[HSE06] As_Ga substitutional defect near the HfO2/GaAs(110) interface, 4.9 Å into the GaAs from interface 2, the lower (110) face of GaAs against HfO2, at a site bonded to 4 As (remark: one site in one model; this method missed its lab check): ε(+2/+1) − E_VBM, GaAs = 0.26 eV, (+2/+1) charge transition level below the CBM of GaAs = 0.98 eV, thermodynamic charge-state transition energy (+2/+1) measured from the valence band top of amorphous HfO2 = 3.43 eV, EC − Et (+2/+1, a-HfO2) = 2.13 eV, ε(+1/0) − E_VBM, GaAs = 0.63 eV, (+1/0) charge transition level below the CBM of GaAs = 0.62 eV
[HSE06] interstitial H near the interface of Al2O3 on As-terminated GaAs(001), 2.4 Å into the GaAs from interface 2, the lower As-terminated (001) face of GaAs against Al2O3, bonded to 1 As at charge +1, bonded to 1 Ga at charge -1 (remark: one site in one model; its depth differs with its charge; this method missed its lab check): ε(+1/-1) − E_VBM, GaAs = 1.08 eV, (+1/-1) charge transition level below the CBM of GaAs = 0.16 eV, thermodynamic charge-state transition energy (+1/-1) measured from the valence band top of amorphous Al2O3 = 4.74 eV, EC − Et (+1/-1, a-Al2O3) = 0.70 eV